Simulation summary

## Pt (space group #225), step running along the [011] direction on the (100) facet, single-layer height, without reconstruction
r2SCAN+rVV10 on rescaled PBEsol geometries results
remark: this method missed its lab check; not converged with the slab's thickness or the k-mesh
isolated-step energy per unit length (extrapolated from terrace widths of 4.2 to 15.2 Å): 5.6 meV/Å